| formula | system | method | remark | result |
|---|---|---|---|---|
| clean (10-10) surface of GaN | surface N atom (bonded to 3 Ga, and to Mo of the adsorbate; 0.1 Å above the adsorbate-free surface's top heavy atom) beside intact adsorbed MoF6, coverage 1.01 per nm² | r2SCAN on r2SCAN+rVV10 geometries | less sure, as electrons probably drifted into a level that the hole pulls down | Bader charge of N (with the core hole, counting its charge) -1.23 e |
| bare (0001) face of beta-Si3N4 | surface N atom (bonded to 2 Si, and to Si of the adsorbate; 0.3 Å below the adsorbate-free surface's top heavy atom) beside intact adsorbed SiHCl3, coverage 0.67 per nm² | r2SCAN on r2SCAN+rVV10 geometries | the surface is metastable, as it has a lower form; at best metastable, as a reacted form is lower | Bader charge of N (ground state) -2.27 e; Bader charge of N (with the core hole, counting its charge) -1.72 e |
| hexagonal boron nitride | Si–vacancy complex (Si_{B}–Vac_{B}), at the measured lattice, charge 0 | r2SCAN | - | Bader charge of N (one atom 3.9 Å from the defect's centre) -2.23 e; Bader charge of B (one atom 3.9 Å from the defect's centre) 2.21 e |